Simulation summary

Cu3Se2 (space group Cm), neutral Cu_Se defect, 30-atom host supercell by DFT-PBEsol (remark: doubtful) → density of states within about 0.4 eV of the Fermi energy 0.475 states/eV per atom
Pt5S2Se8 (space group P1), neutral S vacancy (site 2 of 2), 30-atom cell by GFN1-xTB (tight binding) → density of states within about 0.4 eV of the Fermi energy 0.365 states/eV per atom
TiNbCN (space group P4/mmm), neutral Ti_Nb defect, 32-atom host supercell by DFT-PBEsol → density of states within about 0.4 eV of the Fermi energy 0.380 states/eV per atom
MgCd (space group P3m1), Li_Mg defect (site 2 of 3), 8.33% Li doping by DFT-PBE → density of states within about 0.4 eV of the Fermi energy 0.370 states/eV per atom
TiNbAlC (space group P-6m2), Sn_Al defect (next to 6 Al and 6 Nb), 1 of 8 replaced by r2SCAN+rVV10 → density of states within about 0.4 eV of the Fermi energy 0.357 states/eV per atom
Ag3Cu3Sn2 (space group Pmm2) by DFT-PBE → density of states within about 0.4 eV of the Fermi energy 0.277 states/eV per atom
ScNbC2 (space group R-3m) by DFT-PBEsol → density of states within about 0.4 eV of the Fermi energy 0.175 states/eV per atom
TaC (space group I4/mmm), neutral O_i defect, -2% biaxial strain in the (001) plane, 32-atom supercell by DFT-PBE → density of states within about 0.4 eV of the Fermi energy 0.293 states/eV per atom
Ti2HfCN2 (space group Imm2), neutral v_Hf defect, 30-atom host supercell by DFT-PBEsol → density of states within about 0.4 eV of the Fermi energy 0.276 states/eV per atom
Ti2WSe3Te3, freestanding sheet by DFT-PBE → density of states within about 0.4 eV of the Fermi energy 0.706 states/eV per atom
MoTaTe4 (space group P-6m2), neutral Mo_Ta defect, 24-atom host supercell by revPBE (remark: doubtful: the cells may differ in a second way, such as a distortion that only some of them made, so their differences needn't come from the stated change) → density of states within about 0.4 eV of the Fermi energy 0.349 states/eV per atom
TaWS4 (space group P-6m2), Cl_S defect (next to 3 Ta), 1 of 16 replaced by PBE+D3(BJ) → density of states within about 0.4 eV of the Fermi energy 0.248 states/eV per atom
TaMoSe4 (space group P-6m2), P_Se defect (next to 3 Mo), 1 of 16 replaced by PBE+D3(BJ) (remark: doubtful) → density of states within about 0.4 eV of the Fermi energy 0.466 states/eV per atom
Ti2VTa2C5 (space group R-3m), Pb_Ta defect, 16.7% Pb doping by DFT-r2SCAN → density of states within about 0.4 eV of the Fermi energy 0.334 states/eV per atom
TiS (space group P-6m2), neutral Ti_S defect, 36-atom host supercell by DFT-r2SCAN → density of states within about 0.4 eV of the Fermi energy 0.412 states/eV per atom
Ta2MoReS4Te4 (space group Pm) by PBE+D3(BJ) (remark: doubtful) → density of states within about 0.4 eV of the Fermi energy 0.273 states/eV per atom
Y5Pb3 (space group P63/mcm), neutral v_Pb defect, 32-atom host supercell by DFT-r2SCAN → density of states within about 0.4 eV of the Fermi energy 0.691 states/eV per atom
TaMoS3Se (space group P3m1) by rev-vdW-DF2 → density of states within about 0.4 eV of the Fermi energy 0.355 states/eV per atom
L10 PtZn, Pd_Pt defect, 12.5% Pd doping by DFT-PBEsol → density of states within about 0.4 eV of the Fermi energy 0.206 states/eV per atom
Mg5Al3 (space group Amm2), Pb_Al defect (site 2 of 3), 1 of 24 replaced by DFT-r2SCAN → density of states within about 0.4 eV of the Fermi energy 0.407 states/eV per atom
rock-salt TiC (space group Fm-3m) by RPBE → density of states within about 0.4 eV of the Fermi energy 0.154 states/eV per atom
Fe4CoNi3 (space group Cmmm) by DFT-PBE → density of states within about 0.4 eV of the Fermi energy 0.905 states/eV per atom, DOS spin polarization near E_F -42.52 %, highest spin magnetic moment among all atomic sites 2.646 μB
TaWMo2Se8 (space group Pmm2), neutral Mo vacancy (site 1 of 2), 24-atom cell by PBE+D3(BJ) → density of states within about 0.4 eV of the Fermi energy 0.300 states/eV per atom
NiAs-type ScTe, biaxially strained by +1% in the (0001) plane by DFT-PBEsol → density of states within about 0.4 eV of the Fermi energy 0.750 states/eV per atom
Ti3VAl2C2 (space group P3m1), Ta substituting for Ti (site 3 of 3), 1 in 12 by DFT-PBEsol → density of states within about 0.4 eV of the Fermi energy 0.442 states/eV per atom
TiZrPTe2, neutral Ti vacancy in a sheet, 35-atom cell by DFT-PBEsol → density of states within about 0.4 eV of the Fermi energy 0.529 states/eV per atom
Hf2NbTi3C6 (space group C2/m), neutral v_Ti defect (site 2 of 2), 24-atom host supercell by DFT-r2SCAN → density of states within about 0.4 eV of the Fermi energy 0.300 states/eV per atom
WTi3C4 (space group R-3m), B_C defect (next to 6 Ti), 25% B doping by DFT-r2SCAN → density of states within about 0.4 eV of the Fermi energy 0.348 states/eV per atom
HfTi2N3 (space group P-3m1), Na_Hf defect, 1 of 4 replaced by vdW-DF-cx → density of states within about 0.4 eV of the Fermi energy 0.329 states/eV per atom
Ag3Al4 (space group I4/mmm), Au_Ag defect (next to 12 Ag), 1 of 15 replaced by r2SCAN+D3(BJ)-ATM → density of states within about 0.4 eV of the Fermi energy 0.286 states/eV per atom
WMoN2 (space group P3m1), neutral v_Mo defect (site 1 of 2), 32-atom host supercell by DFT (LDA) → density of states within about 0.4 eV of the Fermi energy 0.347 states/eV per atom
Ag12Sn3Sb (space group Pmm2), Mg_Ag defect (site 3 of 8), 4.17% Mg doping by DFT-r2SCAN → density of states within about 0.4 eV of the Fermi energy 0.238 states/eV per atom